r2SCAN gives tetragonal Al2GeS (I-42d, No. 122) (pressure: 4 GPa) an arithmetic mean of the Voigt and Reuss shear moduli of 38.74 GPa, a Hill Young's modulus EH of 101.0 GPa, a single-crystal elastic constant C11 of 114.4 GPa, a single-crystal elastic constant C12 of 74.09 GPa and a single-crystal elastic constant C13 of 67.09 GPa.
MACE-MPA-0 (machine-learned potential) predicts that orthorhombic HfNiSi2 (Cmcm, No. 63) has an arithmetic mean of the Voigt and Reuss shear moduli of 51.55 GPa, a Hill Young's modulus EH of 138.4 GPa, a Hill-averaged Poisson ratio of 0.342, a polycrystalline longitudinal sound velocity of 5.071 km s⁻¹, a polycrystalline transverse sound velocity of 2.482 km s⁻¹ and a Debye characteristic temperature from elastic data of 340.0 K.